[r2SCAN+U] RbVF4·2H2O (C2/c), at 300 K: median mean free path of heat-carrying phonons = 1.8 nm, median τ of heat-carrying phonons = 1.6 ps